When Rb2CaMgBi2 (P-4m2) is calculated with LDA, the volume is 36.3 Å3/atom.
We ran PBEsol on VWCo2Sb2 (P-4m2) and found that its volume is 16.4 Å3/atom.